Simulation summary

amorphous In-Ga-Zn-O (In:Ga:Zn = 3:2:1), O atom (bonded to 1 Ga and 2 Zn; 2.96 Å from the defect) at interstitial H (charge -1; as a hydroxyl; nearest metals Zn at 2.2 Å, Zn at 2.4 Å, Zn at 2.5 Å, In at 3.0 Å and In at 3.1 Å) by r2SCAN (remark: not checked against measurements; a learned potential made the glass; the structure isn't a minimum in HSE06; it may ionize in a larger cell; metals trap two of the electrons, and in HSE06 such forms are almost never as stable as charge +1; without the cell's charged background, about 0.2 eV higher per unit of positive charge; with the core hole its sign may differ) => initial-state O 1s binding energy relative to the average for oxygen in the defect-free film -0.17 eV, initial-state O 1s core-level binding energy shift relative to the same atom in the defect-free structure 0.06 eV
zincblende zinc selenide (F-43m, #216), defect pair of a substitutional In impurity at the Zn site and the Se vacancy, charge -1, atom: In with 3 Zn at 2.73 to 3.24 Å and 3 Se at 2.79 to 3.05 Å, part of the defect by r2SCAN ΔSCF (remark: such values missed their lab check, which had only other elements) => In 3d binding energy minus that of indium substituting for zinc in charge state +1 -1.45 eV, initial-state contribution to the In 3d core-level shift relative to substitutional In on the Zn site in charge state +1 -1.35 eV, final-state relaxation contribution to the In 3d BE shift (reference: In on the Zn sublattice at charge +1) -0.10 eV
tetragonal (P42/nmc) HfO2 co-doped with Gd on 12.5% and Si on 6.25% of the cation sites, with compensating vacancies on 3.12% of the O sites, stress-free, Hf26Gd4Si2O62 SQS supercell, one configuration by HSE06 on r2SCAN+rVV10 geometries (remark: the same calculation in r2SCAN+rVV10 missed its lab check; the polar phase is strongly distorted; the tetragonal cell is distorted, and is tetragonal only on average) => relative energy with respect to the ferroelectric Pca2_1 phase -58.3 meV per formula unit
amorphous As2Se3, reaction As-Se + HCl → As-Cl + H-Se of one molecule with one As-Se bond, at one 2.4 Å bond picked as typical, with the attacked As bonded to 3 Se, and the leaving Se to 1 Se and 1 As at an angle of 97° to the bond by r2SCAN+rVV10 (remark: barely checked against measurements; a learned potential made the glass; other bonds change too; probably about 0.2 eV too low, to judge by coupled cluster on molecules; the highest of 2 saddles; includes a lasting rearrangement of the glass) => barrier height ΔE‡ relative to the infinitely separated molecule and glass 0.87 eV
c-silicon, defect pair of a substitutional Au dopant and a substitutional Ga dopant, charge -1, spin 1/2, about Cs symmetry, nucleus: Si with 3 Si at 2.32 to 2.37 Å and 1 Au at 2.39 Å, with the most spin, mean of 2 alike by HSE06 => Voronoi spin population of the atom 0.192 electrons, PAW-sphere s spin population of the atom 0.013 electrons, integrated p spin density inside the atomic PAW sphere 0.071 electrons, d-projected spin magnetization within the atom's PAW sphere 0.001 electrons
monoclinic (P21/c) Hf0.5Zr0.5O2 with Zn on 3.12% of the cation sites and compensating vacancies on 1.56% of the O sites, clamped to the polar phase's (001) plane at 0% biaxial strain, in its own lowest orientation, one quasi-random Zr16Hf15ZnO63 cell by LDA (remark: not checked against measurements) => ΔE relative to the polar Pca2_1 film -37.1 meV per formula unit
monoclinic HfO2 (-111) surface after fluorination (18.3 × 10¹⁴ F atoms/cm²), surface F atom (bonded to Hf; 0.5 Å below the adsorbate-free surface's top heavy atom) beside intact adsorbed AsH3, surface coverage 0.76 nm⁻² by PBEsol ΔSCF on r2SCAN+rVV10 geometries (remark: its lab check passed, but had no case like this; the surface is metastable, as it has a lower form; a bond of the surface opens) => F 1s core ionization energy (relative to the vacuum level of the surface with no adsorbate, calibrated using one experimental peak) 691.08 eV
cassiterite (tin dioxide), substitutional Cr impurity at the Sn site, spin-polarized, total moment 1 μB at charge state +1 and 2 μB at charge state 0 by HSE06 (remark: the spin is unsure) => mass-weighted atomic displacement between the relaxed +1 and 0 charge states 1.63 amu^½ Å, largest shift in atomic position between the relaxed +1 and 0 charge states 0.08 Å
a-In-Zn-O (cation ratio In:Zn = 1:3), Zn atom (bonded to 4 O; 2.37 Å from the defect) (the higher in coupling of 2 such) at interstitial H (charge -1; as H on metal; nearest metals Zn at 1.6 Å, Zn at 2.4 Å, Zn at 2.4 Å, Zn at 2.7 Å and Zn at 3.2 Å) by HSE06 on r2SCAN geometries (remark: such values missed their lab check; a learned potential made the glass; usually not the lowest form at this charge; includes a lasting rearrangement of the glass; the sign means little, as η is near 1) => ⁶⁷Zn NMR quadrupolar coupling parameter C_Q 24.2 MHz
HfSiO4 (I41/amd), Ti on Hf's site next to Y on Hf's site, charge 0, spin 1/2, about C1 symmetry, nucleus: Si with 4 O at 1.61 to 1.67 Å, 3.22 Å from the atom with the most spin by DD-PBE0 on HSE06 geometries (remark: the isotropic part lacks core polarization) => Si-29 contact hyperfine constant 15.6 MHz, axial spin-dipolar term b of the ²⁹Si A-tensor (A∥ = a_iso + 2b) -0.68 MHz
amorphous In-Ga-Zn-O (In:Ga:Zn = 1:4:1), O atom (bonded to 2 Ga and 1 Zn; 3.82 Å from the defect) at an O vacancy (charge +2; the missing O was bonded to 2 Ga and 1 Zn; nearest metals Ga at 2.1 Å, Ga at 2.4 Å, Ga at 2.8 Å, Ga at 3.0 Å and Zn at 3.2 Å) by LAK on r2SCAN geometries (remark: such values missed their lab check; a learned potential made the glass) => C_Q(¹⁷O) 4.39 MHz
reaction Ti(CH3CH(CH2)O)(CH3CH(CH3)O)3* → Ti(CH3CH(CH3)O)3* + CH3CH(CH2)O* on Si/Ti-terminated Ti5Si3(0001) by optB88-vdW//rev-vdW-DF2 (remark: this method puts whole depositions too far uphill; the program warned about an electronic state) => ΔrE for separately adsorbed species -0.90 eV